DFT results

* Sc$_{4}$PtGa$_{3}$ (P4/mmm): r2SCAN reflectance (450 nm) 53 %, reflectance (550 nm) 56 %, reflectance (633 nm) 57 %, reflectance (650 nm) 58 %
* CrCoPt2 (P4/mmm): r2SCAN reflectance (450 nm) 63 %, reflectance (550 nm) 64 %, reflectance (633 nm) 66 %, reflectance (650 nm) 66 %